With HSE06 with spin-orbit coupling, we obtain for K2AuAs (Cmcm) a band gap by HSE06 with spin-orbit coupling of 1.44 eV and an inversion energy by HSE06 (negative if inverted) of 1.49 eV.
Calculations on SrReO3 (R-3c) (spins: c) with HSE06 with spin-orbit coupling yield a band gap by HSE06 with spin-orbit coupling of 2.36 eV and an inversion energy by HSE06 (negative if inverted) of 2.63 eV.